Computed values

CsAgPuCl₆ [P3̄1c] | r2SCAN+rVV10 | ΔEf: -1.87 eV atom⁻¹
Ba₄Ag [I4/m] | r²SCAN | ΔEf: -0.09 eV atom⁻¹
LiNiGa [P6₃/mmc] | r²SCAN | ΔEf: -0.31 eV atom⁻¹
Mg₃AgGa₄ [Immm] | r²SCAN | ΔEf: -0.07 eV atom⁻¹